Simulation summary

When a hexagonal ZnO(11-20)/tetragonal Cu2ZnSnS4(100) junction is calculated with r2SCAN+rVV10 with HSE06 band edges, the valence offset (film less substrate) is -1.11 eV and the conduction offset (film less substrate) is 0.0790 eV.
When a tetragonal Ga2AsP(112) [zincblende (110)]/tetragonal CuInS2(110) junction, lattice match 2 is calculated with r2SCAN+rVV10 with HSE06 band edges, the valence offset (film less substrate) is 0.386 eV and the conduction offset (film less substrate) is 0.957 eV.